Calculated properties

crystal, space group, case, method, remark, result
ZnS, No. 186, "uniaxially strained by +1.5% along [0001], zero transverse strain", DFT (PBEsol), -, "E(ε) − E(0) 1.605 meV atom⁻¹; uniaxial stress (+ tensile, − compressive) 2.102 GPa"
Ag3AsSe3, No. 161, +1% (0001) biaxial strain, PET-OMAD-S (machine-learned potential), -, E(ε) − E(0) 0.722 meV atom⁻¹; ⟨σ∥⟩ (tension positive) 0.548 GPa
BaSrZr2O6, No. 225, +0.8% (111) biaxial strain, PET-MAD-S 1.6 (machine-learned potential), -, E(ε) − E(0) 1.669 meV atom⁻¹; ⟨σ∥⟩ (tension positive) 2.273 GPa
ZrPbS, No. 129, "(001)-plane biaxial strain: -4.5%, cell clamped out of plane", r2SCAN+rVV10, doubtful: it includes the strain energy of another functional's geometry, E(ε) − E(0) 102.8 meV atom⁻¹
InGaAsSb, No. 25, -1.2% (100) biaxial strain, DFT (PBEsol), -, E(ε) − E(0) 2.839 meV atom⁻¹; ⟨σ∥⟩ (tension positive) -1.340 GPa
CdZn2Te3, P3m1, +1% uniaxial strain along [1-100], bond-order (force field), -, "E(ε) − E(0) 0.373 meV atom⁻¹; uniaxial stress (+ tensile, − compressive) 0.419 GPa"
LuBi2O4Cl, No. 123, -1.5% (001) biaxial strain, DFT (PBE), -, E(ε) − E(0) 6.231 meV atom⁻¹; ⟨σ∥⟩ (tension positive) -3.812 GPa
cubic Cs3AlF6, No. 225, [111] axis strained uniaxially by -1%, r2SCAN meta-GGA, -, "E(ε) − E(0) 0.122 meV atom⁻¹; uniaxial stress (+ tensile, − compressive) -0.203 GPa"
TaNb4VN6, No. 174, "uniaxially strained by +2% along [1-100], zero transverse strain", CHGNet 0.3.0 (machine-learned potential), -, "E(ε) − E(0) 3.235 meV atom⁻¹; uniaxial stress (+ tensile, − compressive) 4.894 GPa"
Mg4H2O5, No. 164, "uniaxially strained by +1.5% along [1-100], zero transverse strain", PBE+D3(BJ), -, "E(ε) − E(0) 1.491 meV atom⁻¹; uniaxial stress (+ tensile, − compressive) 3.721 GPa"
MgScGaO4, No. 160, "uniaxially strained by +4.5% along [0001], zero transverse strain", DFT-LDA, -, "E(ε) − E(0) 16.59 meV atom⁻¹; uniaxial stress (+ tensile, − compressive) 10.49 GPa"
β-Ge3N4, -, [1-100] axis strained uniaxially by -2.25%, DFT (PBEsol), doubtful, E(ε) − E(0) 4.123 meV atom⁻¹
Mg2SnGeO6, R3, +1% biaxial strain in the (11-20) plane, PBE+D3(BJ), -, E(ε) − E(0) 1.918 meV atom⁻¹; ⟨σ∥⟩ (tension positive) 2.841 GPa
AgIn, No. 187, -2% (11-20) biaxial strain, DFT (PBEsol), doubtful, E(ε) − E(0) 4.801 meV atom⁻¹
HfNb3N4, No. 25, -1.5% (010) biaxial strain, PET-MAD-S 1.6 (machine-learned potential), -, E(ε) − E(0) 9.212 meV atom⁻¹; ⟨σ∥⟩ (tension positive) -9.497 GPa
PdNiSi2, No. 31, [010] axis strained uniaxially by -1.5%, DFT (PBE), doubtful, E(ε) − E(0) 1.862 meV atom⁻¹